At the PBEsol level, AlGaP2 (11-20) (space group P3m1) (3.8 Å film) shows a γ_surf of 0.73 J m-2. At the LDA level, InSc2Y2N5 (100) (space group C2/m) (18.8 Å film) shows a γ_surf of 3.07 J m-2. According to LDA, L11 PtCo (11-20) (8.0 Å film) (remark: doubtful: it includes the strain energy of another functional's geometry) has a γ_surf of 2.85 J m-2. According to MACE-MPA-0 (machine-learned potential), eta-Sn4Au (001) (space group Ccce) (6.5 Å film) has a γ_surf of 0.37 J m-2. At the PBE level, Zn2SSe (11-20) (space group R3m) (3.9 Å film) (remark: doubtful: it includes the strain energy of another functional's geometry) shows a γ_surf of 0.25 J m-2. According to PBEsol, Cd2NF (11-20) (space group R-3m) (5.2 Å film) has a γ_surf of 1.07 J m-2. At the SCAN level, the (001) surface of epsilon-FeSi (space group P213) (8.8 Å film) (remark: doubtful: it includes the strain energy of another functional's geometry) shows a γ_surf of 2.87 J m-2. At the PBE level, the (10-10) surface of L11 NiCu (space group R-3m) (5.7 Å film) (remark: doubtful: it includes the strain energy of another functional's geometry) shows a γ_surf of 1.93 J m-2. At the SevenNet-l3i5 (machine-learned potential) level, CuAgS (010) (space group Cmcm) (13.4 Å film) shows a γ_surf of 0.29 J m-2. At the PBE level, Pt2GeSi (010) (space group P21/m) (5.5 Å film) shows a γ_surf of 1.23 J m-2. At the PET-MAD-S 1.6 (machine-learned potential) level, fcc Rh (311) (9.1 Å film) shows a γ_surf of 2.61 J m-2. At the PBE+D3 level, the (11-20) surface of InGaAsSb (space group P3m1) (4.4 Å film) (remark: doubtful: it includes the strain energy of another functional's geometry) shows a γ_surf of 0.38 J m-2. At the PBE level, PbCdPt (100) (space group P4/nmm) (14.2 Å film) shows a γ_surf of 0.52 J m-2. According to PBE, the (101) surface of SrRh2Ge2 (space group I4/mmm) (7.9 Å film) has a γ_surf of 1.20 J m-2. According to r²SCAN, α-Ti (0001) (space group P63/mmc) (9.2 Å film) has a γ_surf of 2.19 J m-2. When Ti (P63/mmc) is measured, the mean surface energy is 1.7 J/m². According to r²SCAN, Pb2TeS (11-20) (space group R-3m) (8.7 Å film) (remark: doubtful: it includes the strain energy of another functional's geometry) has a γ_surf of 0.29 J m-2.